Q: What does r2SCAN+rVV10 give for TaNiB₂ (#62)?
A: The K0 is 307 GPa.

Task: estimate the r2SCAN result for Co₁₃Ni₁₆ (#217).
Answer: K0 214 GPa

Q: What does r2SCAN give for Ca₃Hg (#62)?
A: The K0 is 25 GPa.

Task: estimate the r2SCAN+rVV10 result for Ba2NiWO6 (Fm-3m).
Answer: K0 152 GPa

Task: estimate the r2SCAN+rVV10 result for HgCd7Te8 (F-43m).
Answer: K0 43 GPa

Task: estimate the r2SCAN result for Ti₂TaPt₅ (#72).
Answer: K0 224 GPa

Q: What does r2SCAN give for ScFe₁₅Pt₄₀ (#1)?
A: The K0 is 227 GPa.

Q: What does r2SCAN+rVV10 give for SbSi2Te4 (C2/m)?
A: The K0 is 44 GPa.